Computed values

r2SCAN run on ordered K₀.₅Na₀.₅AgSe (space group P3̄m1) finished: electron effective mass = 0.08 m0
PBEsol run on ordered LiInS₀.₅Te₁.₅ (space group C2) finished: electron effective mass = 0.20 m0
AM05 run on K2PdS3 (space group C2/m) (remark: doubtful) finished: electron effective mass = 2.39 m0
mTASK run on LiAgAl2Se4 (space group I-42m) finished: electron effective mass = 0.29 m0
TASK run on Au₃PSSe₃ (space group Cm) (remark: doubtful: the gap is so narrow that the bands may be inverted) finished: electron effective mass = 0.32 m0
PBEsol run on ordered PbHf₀.₅Zr₀.₅O₃ (space group P1) finished: electron effective mass = 0.33 m0
r2SCAN run on Pb2ZnS3 (space group C2/m) finished: electron effective mass = 0.26 m0
PBEsol run on TiSi₃C₄ (space group R3m) finished: electron effective mass = 0.88 m0